Simulation summary

aqueous Si(SiH₃)₃-H + OH⁻ reaction (Si-H cleavage, Si cluster model), plus 6 explicit H2O, etchant conc. 1 M, proceeding associatively
functional: ωB97M-V/C-PCM//B3LYP-D4
remark: this method missed its lab check
ΔG‡(25 °C, largest rise from reactants or any earlier minimum): 78.2 kJ/mol
log₁₀(k_TST/s⁻¹) per bond (25 °C, [etchant] = 1 M): -0.9

Si–Si bond cleavage in the silicon cluster model SiH(OH)₂-SiH₃ by HF and H₃O⁺ in aqueous solution, 3 additional explicit water molecules, 1 M preassociated etchant, associative pathway
functional: r2SCAN-D4/SMD//B3LYP-D4
remark: this method missed its lab check
ΔG‡(25 °C, largest rise from reactants or any earlier minimum): 99.8 kJ/mol
lg(k/s⁻¹) per bond from Eyring theory at 25 °C and c(preassociated etchant) = 1 mol/L: -4.7